Computed values

* gas-phase reaction GeMe3(iPr) → GeHMe3 + propene: transition-state theory on r²SCAN-D4//PBE0-D3(BJ) (remark: not checked against measurements) log10[k∞(200 °C)/s⁻¹] -28.1, log10[k∞(300 °C)/s⁻¹] -20.9, log10[k∞(400 °C)/s⁻¹] -15.8
* gas-phase reaction SiH2Br2 → SiBr2 + H2: transition-state theory on PBE0-D3(BJ) (remark: not checked against measurements) log10[k∞(200 °C)/s⁻¹] -17.2, log10[k∞(300 °C)/s⁻¹] -11.8, log10[k∞(400 °C)/s⁻¹] -8.0
* gas-phase reaction SbH2(vinyl) → SbH3 + C2H2: transition-state theory on PBE0-D3(BJ) (remark: not checked against measurements) log10[k∞(200 °C)/s⁻¹] -19.5, log10[k∞(300 °C)/s⁻¹] -13.6, log10[k∞(400 °C)/s⁻¹] -9.4
* gas-phase reaction TaCl4(OiPr) → TaCl4(OH) + propene: transition-state theory on PBE0-D3(BJ) (remark: not checked against measurements) log10[k∞(200 °C)/s⁻¹] -4.2, log10[k∞(300 °C)/s⁻¹] -1.0, log10[k∞(400 °C)/s⁻¹] 1.3
* gas-phase reaction Be(OEt)2 → BeH(OEt) + MeCHO: transition-state theory on ωB97M(2)//PBE0-D3(BJ) (remark: not checked against measurements; the saddle lies below the separated products) log10[k∞(200 °C)/s⁻¹] -7.4, log10[k∞(300 °C)/s⁻¹] -3.7, log10[k∞(400 °C)/s⁻¹] -1.1
* gas-phase reaction ZnMe(tBu) → ZnHMe + Me2C=CH2: transition-state theory on ωB97M(2)//PBE0-D3(BJ) (remark: not checked against measurements) log10[k∞(200 °C)/s⁻¹] -8.4, log10[k∞(300 °C)/s⁻¹] -4.5, log10[k∞(400 °C)/s⁻¹] -1.7
* gas-phase reaction GeCl3(NHMe) → GeHCl3 + HN=CH2: transition-state theory on PBE0-D3(BJ) (remark: not checked against measurements) log10[k∞(200 °C)/s⁻¹] -21.8, log10[k∞(300 °C)/s⁻¹] -15.8, log10[k∞(400 °C)/s⁻¹] -11.5
* gas-phase reaction HfCp2(OtBu)2 → HfCp2(OH)(OtBu) + Me2C=CH2: transition-state theory on ωB97M-V//PBE0-D3(BJ) (remark: not checked against measurements) log10[k∞(200 °C)/s⁻¹] -15.0, log10[k∞(300 °C)/s⁻¹] -10.0, log10[k∞(400 °C)/s⁻¹] -6.4
* gas-phase reaction SbH2(NEt2) → SbH2(NHEt) + C2H4: transition-state theory on CCSD(T)//PBE0-D3(BJ) (remark: not checked against measurements) log10[k∞(200 °C)/s⁻¹] -15.1, log10[k∞(300 °C)/s⁻¹] -10.1, log10[k∞(400 °C)/s⁻¹] -6.6
* gas-phase reaction TeHEt → Te + C2H6: transition-state theory on PBE0-D3(BJ) (remark: not checked against measurements; the products need a change of spin) log10[k∞(200 °C)/s⁻¹] -4.4, log10[k∞(300 °C)/s⁻¹] -1.4, log10[k∞(400 °C)/s⁻¹] 0.8
* the gas-phase reaction BMe2(NMe2) → BHMe2 + MeN=CH2: transition-state theory on PBE0-D3(BJ) (remark: not checked against measurements) log10[k∞(200 °C)/s⁻¹] -14.6, log10[k∞(300 °C)/s⁻¹] -9.7, log10[k∞(400 °C)/s⁻¹] -6.2
* gas-phase reaction Zn(NHMe)2 → ZnH(NHMe) + HN=CH2: transition-state theory on PBE0-D3(BJ) (remark: not checked against measurements) log10[k∞(200 °C)/s⁻¹] -7.0, log10[k∞(300 °C)/s⁻¹] -3.4, log10[k∞(400 °C)/s⁻¹] -1.0
* gas-phase reaction AlCl2(StBu) → AlCl2(SH) + Me2C=CH2: transition-state theory on r²SCAN-D4//PBE0-D3(BJ) (remark: not checked against measurements) log10[k∞(200 °C)/s⁻¹] -5.0, log10[k∞(300 °C)/s⁻¹] -1.6, log10[k∞(400 °C)/s⁻¹] 0.8
* gas-phase reaction ZrEtCl3 → ZrHCl3 + C2H4: transition-state theory on ωB97M(2)//PBE0-D3(BJ) (remark: not checked against measurements; the saddle lies below the separated products) log10[k∞(200 °C)/s⁻¹] -1.3, log10[k∞(300 °C)/s⁻¹] 1.2, log10[k∞(400 °C)/s⁻¹] 2.9
* gas-phase reaction TaF4(NHMe) → TaHF4 + HN=CH2: transition-state theory on CCSD(T)//PBE0-D3(BJ) (remark: not checked against measurements; the saddle lies below the separated products) log10[k∞(200 °C)/s⁻¹] -9.3, log10[k∞(300 °C)/s⁻¹] -5.4, log10[k∞(400 °C)/s⁻¹] -2.6
* gas-phase reaction InH2Br → InH + HBr: transition-state theory on CCSD(T)//PBE0-D3(BJ) (remark: not checked against measurements) log10[k∞(200 °C)/s⁻¹] -5.9, log10[k∞(300 °C)/s⁻¹] -2.5, log10[k∞(400 °C)/s⁻¹] -0.1
* gas-phase reaction Zn(tBu)Cl → ZnHCl + Me2C=CH2: transition-state theory on r²SCAN-D4//PBE0-D3(BJ) (remark: not checked against measurements) log10[k∞(200 °C)/s⁻¹] -9.4, log10[k∞(300 °C)/s⁻¹] -5.3, log10[k∞(400 °C)/s⁻¹] -2.4
* gas-phase reaction InH2(NiPr2) → InH2(NHiPr) + propene: transition-state theory on CCSD(T)//PBE0-D3(BJ) (remark: not checked against measurements) log10[k∞(200 °C)/s⁻¹] -15.9, log10[k∞(300 °C)/s⁻¹] -10.8, log10[k∞(400 °C)/s⁻¹] -7.1
* gas-phase reaction Sb(NEt2)3 → Sb(NHEt)(NEt2)2 + C2H4: transition-state theory on ωB97M(2)//PBE0-D3(BJ) (remark: not checked against measurements) log10[k∞(200 °C)/s⁻¹] -16.0, log10[k∞(300 °C)/s⁻¹] -10.8, log10[k∞(400 °C)/s⁻¹] -7.2
* the gas-phase reaction GaCl2(O2CH) → GaHCl2 + CO2: transition-state theory on r²SCAN-D4//PBE0-D3(BJ) (remark: not checked against measurements) log10[k∞(200 °C)/s⁻¹] -2.5, log10[k∞(300 °C)/s⁻¹] 0.4, log10[k∞(400 °C)/s⁻¹] 2.3
* gas-phase reaction TaF4(NEtMe) → TaHF4 + MeN=CHMe: transition-state theory on ωB97M-V//PBE0-D3(BJ) (remark: not checked against measurements; the saddle lies below the separated products) log10[k∞(200 °C)/s⁻¹] -5.6, log10[k∞(300 °C)/s⁻¹] -2.3, log10[k∞(400 °C)/s⁻¹] 0.0
* gas-phase reaction SeH(NEt2) → Se + HNEt2: transition-state theory on ωB97M(2)//PBE0-D3(BJ) (remark: not checked against measurements; the products need a change of spin) log10[k∞(200 °C)/s⁻¹] -2.0, log10[k∞(300 °C)/s⁻¹] 0.7, log10[k∞(400 °C)/s⁻¹] 2.6
* gas-phase reaction GeMe3(NHMe) → GeHMe3 + HN=CH2: transition-state theory on CCSD(T)//PBE0-D3(BJ) (remark: not checked against measurements) log10[k∞(200 °C)/s⁻¹] -23.3, log10[k∞(300 °C)/s⁻¹] -17.0, log10[k∞(400 °C)/s⁻¹] -12.6
* the gas-phase reaction Se(iPr)2 → SeH(iPr) + propene: transition-state theory on PBE0-D3(BJ) (remark: not checked against measurements) log10[k∞(200 °C)/s⁻¹] -11.5, log10[k∞(300 °C)/s⁻¹] -7.0, log10[k∞(400 °C)/s⁻¹] -3.7